Calculated properties

HSE run on Pb3S2Se(100) surface (Immm, #71), 8.4 Å film finished: electron affinity = 3.10 eV